Simulation summary

| Crystal | System | Functional | Remark | NQCC C_Q for ¹⁷O [MHz] |
|---|---|---|---|---|
| a-InGaZnO4 (cooling rate 270 K/ps) | O atom (bonded to 2 In and 1 Zn; 2.77 Å from the defect) at an O vacancy holding one H (charge +1; as H on metal; the missing O was bonded to 2 In and 1 Ga; nearest metals Ga at 1.9 Å, In at 2.3 Å, In at 2.6 Å, Zn at 2.8 Å and In at 3.1 Å) | LAK on r2SCAN geometries | such values missed their lab check; a learned potential made the glass | 5.37 |